DFT results

- HfTaAsP in P-6m2: OFR2 density of states within about 0.2 eV of the Fermi energy 0.422 states/eV per atom
- In2Ga2N3As in Cm: OFR2 (remark: doubtful: it includes the strain energy of another functional's geometry) heat of formation -0.16 eV per atom